According to DFT-r2SCAN, Sn<sub>2</sub>GePb<sub>5</sub> (space group Pm) has a frequency of the lowest Γ-point optical mode (negative values denote imaginary frequencies) of 10.10 cm-1.
At the r2SCAN+D3(BJ)-ATM level, Ti<sub>4</sub>Ta<sub>4</sub>SeS<sub>3</sub> (space group I4mm) shows a volume of 17 Å³ per atom.
At the PBEsol+U level, cubic perovskite BaMoO<sub>3</sub> (ε<sub>biax</sub> = +1.2% in the (001) plane) shows a density of states within about 0.2 eV of the Fermi energy of 0.376 states/eV per atom, a strain energy per atom of 2.722 meV per atom and a mean in-plane normal stress in the tension-positive convention of 3.532 GPa.
According to SevenNet-0 (machine-learned potential), Eu<sub>4</sub>SSe<sub>2</sub>Te (space group Cmmm) has a frequency of the lowest Γ-point optical mode (negative values denote imaginary frequencies) of 50.59 cm-1.
At the PET-OMat-S+D3(BJ) (machine-learned potential) level, HSF (space group P2<sub>1</sub>2<sub>1</sub>2<sub>1</sub>) shows a frequency of the lowest Γ-point optical mode (negative values denote imaginary frequencies) of 56.34 cm-1.
At the DFT-PBEsol level, Cs<sub>2</sub>SrMg<sub>2</sub>S<sub>4</sub> (space group C2/m) shows a static k value of 9.
At the DFT-r2SCAN level, Ga2Al3N5 (space group I4/mmm) (at 8 GPa) shows a volume of 8 Å³ per atom.
According to DFT-PBEsol, Pb3Ge2Se2Te3 (space group Imm2) has a frequency of the lowest Γ-point optical mode (negative values denote imaginary frequencies) of -103.2 cm-1.